Calculated properties

## InGaZnO4 (amorphous), O atom (neighbours Ga at 1.76 Å (which has 4 O), In at 1.99 Å (4 O); 3.55 Å from the defect) at an O vacancy holding one H (charge -1; as H on metal; the missing O was bonded to 2 In and 1 Zn; nearest metals In at 1.9 Å, Zn at 2.2 Å, In at 2.2 Å, Ga at 3.3 Å and Ga at 3.6 Å)
r2SCAN results
remark: not checked against measurements; a learned potential made the glass; it may ionize in a larger cell; metals trap two of the electrons, and in HSE06 such forms are almost never as stable as charge +1; includes a lasting rearrangement of the glass; without the cell's charged background, about 0.2 eV higher per unit of positive charge; with the core hole its sign may differ
initial-state O 1s binding-energy shift (relative to its element's mean in the defect-free film): -0.98 eV
initial-state O 1s binding-energy shift (relative to the same atom without the defect): -0.97 eV